According to r2SCAN, Sc3GaN (Pm-3m) has a color coordinate L* of 75, a CIE 1976 a* coordinate of 8, a yellowness (b*) of -6 and a CIELAB chroma C* of 10.

According to r2SCAN, Pd2RhSi (Fmmm) has a color coordinate L* of 82, a CIE 1976 a* coordinate of -1, a yellowness (b*) of 1 and a CIELAB chroma C* of 2.

At the r2SCAN level, Pd2ZnSi2 (C2/m) shows a color coordinate L* of 79, a CIE 1976 a* coordinate of 1, a yellowness (b*) of 4 and a CIELAB chroma C* of 4.

According to r2SCAN, NbN (P-62m) has a color coordinate L* of 73, a CIE 1976 a* coordinate of -1, a yellowness (b*) of 1 and a CIELAB chroma C* of 2.

At the r2SCAN level, Zn6Ga12Al (R-3) shows a color coordinate L* of 93, a CIE 1976 a* coordinate of -1, a yellowness (b*) of 2 and a CIELAB chroma C* of 2.

At the r2SCAN level, K2AgPdF6 (Fm-3m) shows a color coordinate L* of 59, a CIE 1976 a* coordinate of -22, a yellowness (b*) of -13 and a CIELAB chroma C* of 25.

At the r2SCAN level, BaTaO3 (Pm-3m) shows a color coordinate L* of 53, a CIE 1976 a* coordinate of 4, a yellowness (b*) of 49 and a CIELAB chroma C* of 49.

At the r2SCAN level, Na3Cu4S4 (Pbam) shows a color coordinate L* of 50, a CIE 1976 a* coordinate of -3, a yellowness (b*) of -3 and a CIELAB chroma C* of 4.

At the r2SCAN level, Na2Eu2Ti3O10 (I4/mmm) shows a color coordinate L* of 41, a CIE 1976 a* coordinate of 0.00, a yellowness (b*) of -7 and a CIELAB chroma C* of 7.

At the r2SCAN level, Y4In5 (P6_3/mcm) shows a color coordinate L* of 83, a CIE 1976 a* coordinate of -1, a yellowness (b*) of 5 and a CIELAB chroma C* of 6.

According to r2SCAN, Mg2Ni4Si3 (Cmce) has a color coordinate L* of 80, a CIE 1976 a* coordinate of -1, a yellowness (b*) of 8 and a CIELAB chroma C* of 8.

According to r2SCAN, YZrCu2 (P4/mmm) has a color coordinate L* of 74, a CIE 1976 a* coordinate of 0.00, a yellowness (b*) of 6 and a CIELAB chroma C* of 6.

According to r2SCAN, Ti2Ir5Si (Pbam) has a color coordinate L* of 80, a CIE 1976 a* coordinate of 1, a yellowness (b*) of -3 and a CIELAB chroma C* of 3.

At the r2SCAN level, Mg12RhIn3 (P4/mmm) shows a color coordinate L* of 91, a CIE 1976 a* coordinate of 1, a yellowness (b*) of 1 and a CIELAB chroma C* of 1.

At the r2SCAN level, Y2Au5Zn5 (Pmmm) shows a color coordinate L* of 78, a CIE 1976 a* coordinate of 8, a yellowness (b*) of 14 and a CIELAB chroma C* of 16.

According to r2SCAN, Sr4Au9Al13 (P-6m2) has a color coordinate L* of 80, a CIE 1976 a* coordinate of 4, a yellowness (b*) of 7 and a CIELAB chroma C* of 8.

At the r2SCAN level, Hf3Co2Zn3 (P-62m) shows a color coordinate L* of 78, a CIE 1976 a* coordinate of 0.00, a yellowness (b*) of 1 and a CIELAB chroma C* of 1.

At the r2SCAN level, Cu7In3 (P-1) shows a color coordinate L* of 86, a CIE 1976 a* coordinate of -1, a yellowness (b*) of 0.00 and a CIELAB chroma C* of 1.

According to r2SCAN, MgPt (P4/mmm) has a color coordinate L* of 83, a CIE 1976 a* coordinate of 1, a yellowness (b*) of 1 and a CIELAB chroma C* of 2.

At the r2SCAN level, BaSrGa3 (Cmcm) shows a color coordinate L* of 74, a CIE 1976 a* coordinate of 6, a yellowness (b*) of 6 and a CIELAB chroma C* of 9.

According to r2SCAN, Pa2RhC2 (I4/mmm) has a color coordinate L* of 76, a CIE 1976 a* coordinate of -4, a yellowness (b*) of 1 and a CIELAB chroma C* of 4.

According to r2SCAN, Zr3Ga3Al (C2/m) has a color coordinate L* of 74, a CIE 1976 a* coordinate of 0.00, a yellowness (b*) of 2 and a CIELAB chroma C* of 2.

At the r2SCAN level, SrY2Ag2Al7 (R-3m) shows a color coordinate L* of 81, a CIE 1976 a* coordinate of -2, a yellowness (b*) of 2 and a CIELAB chroma C* of 3.

According to r2SCAN, ordered YGe0.5Si0.5 (P2_1/m) has a color coordinate L* of 70, a CIE 1976 a* coordinate of 2, a yellowness (b*) of -5 and a CIELAB chroma C* of 5.

At the r2SCAN+rVV10 level, LaPdSb (P6_3/mmc) shows a color coordinate L* of 72, a CIE 1976 a* coordinate of 8, a yellowness (b*) of 1 and a CIELAB chroma C* of 8.

At the r2SCAN level, LaPd4Cu2Al (R-3m) shows a color coordinate L* of 79, a CIE 1976 a* coordinate of 2, a yellowness (b*) of 6 and a CIELAB chroma C* of 6.

At the r2SCAN level, LaMgAu2Al2 (P-3m1) shows a color coordinate L* of 75, a CIE 1976 a* coordinate of -2, a yellowness (b*) of -1 and a CIELAB chroma C* of 2.

At the r2SCAN level, Ba8IrPdPt2 (Cmmm) shows a color coordinate L* of 68, a CIE 1976 a* coordinate of 6, a yellowness (b*) of 10 and a CIELAB chroma C* of 12.

According to r2SCAN, BaNi2Ge (R-3m) has a color coordinate L* of 74, a CIE 1976 a* coordinate of 1, a yellowness (b*) of 2 and a CIELAB chroma C* of 3.

At the r2SCAN level, ordered Hf0.25Zr0.75Pd (Pm) shows a color coordinate L* of 77, a CIE 1976 a* coordinate of -1, a yellowness (b*) of 9 and a CIELAB chroma C* of 9.

According to r2SCAN, Nb3Ru4Zn (P4/mmm) has a color coordinate L* of 82, a CIE 1976 a* coordinate of -2, a yellowness (b*) of 1 and a CIELAB chroma C* of 3.

At the r2SCAN level, ordered V2W2.5Mo0.5 (C2/m) shows a color coordinate L* of 80, a CIE 1976 a* coordinate of 1, a yellowness (b*) of 2 and a CIELAB chroma C* of 2.